First-principles data

At the PBEsol+SOC level, 1T-vanadium disulfide [P-3m1, No. 164] shows an average DOS within approximately ±0.2 eV of the Fermi level of 0.620 states/eV per atom, a maximum local spin moment of 0.539 μ_B and a largest absolute orbital contribution to an atom's magnetic moment of 0.006 μ_B.